Simulation summary

monoclinic Ta2ZnCl6 (tantalum zinc chloride) (C2/m, #12) by rev-vdW-DF2 -> enthalpy of formation -1.1 eV/atom
rhombohedral intermetallic Cu7In6 (R-3m, #166) by r2SCAN -> enthalpy of formation 0.0 eV/atom
tetragonal Ba4Ir3RhSb4F4 (I-42m, #121) by LDA (remark: doubtful: it includes the strain energy of another functional's geometry) -> enthalpy of formation -1.9 eV/atom
Tl2SnF2Cl4 (C2/m) by r2SCAN+rVV10 -> enthalpy of formation -1.7 eV/atom
padmaite (PdBiSe) by PBEsol -> enthalpy of formation -0.4 eV/atom
orthorhombic intermetallic NiPd3Cu2Sn2 (Pmmm, #47) by LDA (remark: doubtful: it includes the strain energy of another functional's geometry) -> enthalpy of formation -0.3 eV/atom
monoclinic Cd2Zn8Se3S5Te2 (C2, #5) by PBEsol -> enthalpy of formation -0.6 eV/atom
hexagonal intermetallic MoRu4Co (P-6m2, #187) by HSE06 (remark: doubtful: it includes the strain energy of another functional's geometry) -> enthalpy of formation 0.1 eV/atom
tetragonal ordered Mg2.5Zn0.5Ag2 (P4/mmm, #123) by PBEsol -> enthalpy of formation -0.2 eV/atom
orthorhombic Ag2O3 (silver oxide) (Fdd2, #43) by LDA (remark: doubtful: it includes the strain energy of another functional's geometry) -> enthalpy of formation -0.2 eV/atom; vs lab value: formation enthalpy 33.9 kJ/mol (298 K)
monoclinic intermetallic Zr2Pt2Ga (C2/c, #15) by PBEsol -> enthalpy of formation -1.0 eV/atom
monoclinic intermetallic ScHf2Zn9 (C2/m, #12) by HSE06 (remark: doubtful: it includes the strain energy of another functional's geometry) -> enthalpy of formation -0.2 eV/atom
monoclinic SrMg5O6 (strontium magnesium oxide) (C2/m, #12) by r2SCAN -> enthalpy of formation -2.9 eV/atom
trigonal TiMo2SiC4 (P3m1, #156) by r2SCAN+SOC (remark: doubtful: it includes the strain energy of another functional's geometry) -> enthalpy of formation 0.1 eV/atom
cubic intermetallic Zr4FeRu3Co16 (P-43m, #215) by PBEsol -> enthalpy of formation -0.2 eV/atom
rhombohedral intermetallic GdNiPd3In (R3m, #160) by PBEsol -> enthalpy of formation -0.6 eV/atom